Task: estimate the optB88-vdW//rev-vdW-DF2 result for Si3H8 on Si-terminated NbSi2(10-12) with 9.1 Cl atoms per nm² preadsorbed (slab area 1.53 × 10⁻¹⁴ cm² per cell) (remark: the layer has a lower arrangement that the search missed; the search may have missed a lower arrangement of the layer; may include a further rebuilding of the surface; a rough estimate, and no saddle).
Answer: energy to press the molecule through the layer, relative to the gas 1.01 eV

Q: What does RPBE//rev-vdW-DF2 give for AlH(CH3)2 on RuAl(100), Al termination, precovered with 2.5 (EtCp) per nm² (slab area 1.61 × 10⁻¹⁴ cm² per cell) (remark: the search may have missed a lower arrangement of the layer; a rough estimate, and no saddle)?
A: The energy to press the molecule through the layer, relative to the gas is 0.90 eV.